Simulation summary

Task: estimate the r2SCAN result for Pd3Au8 (C2/m).
Answer: length of lattice vector a 9.044 Å, length of lattice vector b 4.100 Å and c-axis length 10.28 Å

Q: What does HSE06 give for the (10-10) surface of RuB (P63/mmc) (4.9 Å film)?
A: The electronic density of states near the Fermi level (within about 0.2 eV) is 0.381 states/eV per atom.